According to r²SCAN, interstitial Cl in TiN in Fm-3m (another low site, Cl takes a site of N and pushes that atom out, Cl next to 6 Ti and 10 N, host N displaced off the lattice sites, 0.13 Å from the nearest ideal N site) has a closest Cl-Ti contact of 2.37 Å and a closest Cl-N contact of 2.92 Å.